[HSE06 hybrid DFT] Ni3CoPt2 (Pm): total magnetic moment per atom = 0.95 Bohr magnetons per atom
[r2SCAN meta-GGA] rhombohedral CuFeO3(0001) slab (R-3), d_slab = 9.1 Å (remark: not the ground state): total magnetic moment per atom = 0.60 Bohr magnetons per atom
[DFT (PBEsol)] Co3Fe4, slab model of the (001) surface, thickness ≈ 10 Å, indexed as {100} in the underlying cubic cell, Mn substituted for the outermost Fe: total magnetic moment per atom = 2.63 Bohr magnetons per atom
[SCAN+rVV10] tetragonal FeLiCl4 (I-4): total magnetic moment per atom = 0.83 Bohr magnetons per atom